Simulation summary

| compound | symmetry | method | result | observed |
|---|---|---|---|---|
| alpha-TeO2 | - | r²SCAN, of the electrons alone, at long wavelengths | refractive index 2.240; birefringence 0.141 | refractive index 2.26 (at 633 nm), size of the birefringence 0.16 (paratellurite, single crystal, at 589 nm) |
| TiZn7 | #225 | DFT-r2SCAN | volume 14.6 Å³/atom | - |